According to r²SCAN, the (101) surface of tetragonal YOF in P4/nmm has a surface energy of 0.82 J/m2. According to r²SCAN, a (0001)-oriented 1T-silicon disulfide surface has a surface energy of 0.03 J/m2. At the r²SCAN level, a (10-11)-oriented RbLuO₂ surface in R-3m shows a surface energy of 0.78 J/m2. At the r²SCAN level, a (1 1 0)-oriented K₂MnSe₂ surface in Ibam shows a surface energy of 0.27 J/m2. According to r²SCAN, the (100) surface of rock-salt SrO in Fm-3m has a surface energy of 0.62 J/m2. At the r2SCAN+rVV10 level, a (2 0 -1)-oriented Sc₅GeSe₅ surface in C2/m shows a surface energy of 0.77 J/m2. At the r²SCAN level, a (11-20)-oriented TaZn₂ surface in P6₃/mmc shows a surface energy of 2.12 J/m2. At the r2SCAN+rVV10 level, the (001) surface of Fe5GeB2 in I4/mcm shows a surface energy of 2.11 J/m2. According to r²SCAN, a (0001)-oriented thulium oxysulfide surface in P-3m1 has a surface energy of 1.17 J/m2. At the r²SCAN level, the (105) surface of GdFe2Ge2 in I4/mmm shows a surface energy of 1.45 J/m2. At the r²SCAN level, the (041) surface of Fe2CoB2 in Cmmm shows a surface energy of 2.33 J/m2. According to r²SCAN, a (2 0 1)-oriented Ta₂Cr₂C₃ surface in C2/m has a surface energy of 2.01 J/m2. At the r2SCAN+rVV10 level, a (1 0 0)-oriented Mn₃Fe surface in Pmmm shows a surface energy of 2.07 J/m2. At the r²SCAN level, the (010) surface of AuPb4 in Ccce shows a surface energy of 0.26 J/m2. At the r2SCAN+U+rVV10 level, a (01-12)-oriented InCr(BO₃)₂ surface in R-3 shows a surface energy of 1.45 J/m2. At the r2SCAN+rVV10 level, a (10-14)-oriented NaMg₄P₃ surface in R-3m shows a surface energy of 0.71 J/m2. At the r²SCAN level, a (1 0 1)-oriented Nd₂Rh₂Pd₄B surface in P4/mmm shows a surface energy of 1.72 J/m2. According to r²SCAN, a (1 0 3)-oriented Nb₄MoMn surface in P4/mmm (spin-unpolarized) has a surface energy of 2.52 J/m2. At the r2SCAN+rVV10 level, a (0 0 1)-oriented Magnéli phase V₆O₁₁ surface shows a surface energy of 1.34 J/m2. According to r²SCAN, a (1 1 1)-oriented cesium hexabromostannate surface in Fm-3m has a surface energy of 0.08 J/m2. According to r²SCAN, a (2 0 1)-oriented BaZn surface in Pnma has a surface energy of 0.50 J/m2. According to r2SCAN+U+rVV10, a (1 1 0)-oriented CsTlMnCl₄ surface in P4/nmm has a surface energy of 0.30 J/m2. According to r²SCAN, a (1 0 0)-oriented orthorhombic lanthanum yttrium oxide surface has a surface energy of 1.11 J/m2. According to r²SCAN, a (3 0 -1)-oriented Ba₃Cu₄As₄ surface in C2/m has a surface energy of 0.64 J/m2. At the r²SCAN level, a (1 1 0)-oriented AgCuHgSiS₄ surface in Pc shows a surface energy of 0.23 J/m2. At the r²SCAN level, the (101) surface of YZnAsO in P4/nmm shows a surface energy of 0.94 J/m2. According to r2SCAN+rVV10, a (0 0 1)-oriented GaCrSe₃ surface in Pnma has a surface energy of 0.40 J/m2. According to r²SCAN, a (0 0 1)-oriented Ba₃Ga₃Si surface in Imm2 has a surface energy of 0.28 J/m2. At the r²SCAN level, a (0 1 0)-oriented NdCrB₄ surface in Pbam shows a surface energy of 2.53 J/m2. According to r2SCAN+rVV10, a (1 1 -1)-oriented SrAu₂Sb₂ surface in P2₁/m has a surface energy of 0.64 J/m2. At the r²SCAN level, a (1 1 1)-oriented calcium scandate surface in Cmce (remark: may be polar) shows a surface energy of 1.01 J/m2. According to r²SCAN, a (1 0 0)-oriented B1 zinc oxide surface has a surface energy of 0.85 J/m2.